Simulation summary

| crystal | symmetry | system | theory | highest power factor over relaxation time (300 K) [×10¹⁰ W/(m K² s)] | highest power factor over relaxation time (600 K) [×10¹⁰ W/(m K² s)] | highest power factor over relaxation time (900 K) [×10¹⁰ W/(m K² s)] |
|---|---|---|---|---|---|---|
| AgHg2AlTe4 | I-42m | hole-type charge carriers | HSE06 + SOC | 6.0 | 17 | 31 |